BaGe2O5 (P-1) was studied in PBEsol, where its bulk modulus equals 90 GPa.